Calculated properties

Mo5Al2 (C2/m, #12) / r²SCAN / mean distance between the aluminum site and the 14 closest atoms 2.910 Å